{"compound": "triclinic C₁₂H₁₂F₆N₄Si", "space_group": "#2", "method": "r2SCAN+rVV10", "mean Bader charge on silicon atoms [e]": 3.41, "mean Bader charge on carbon atoms [e]": 0.37, "mean Bader charge on nitrogen atoms [e]": -1.36, "mean Bader charge on hydrogen atoms [e]": 0.23, "mean Bader charge on fluorine atoms [e]": -0.87}